rhombohedral BiFeO3, lutetium dopant on a bismuth site, substitution level 1/8 by PBEsol => substitution energy E_sub -5.44 eV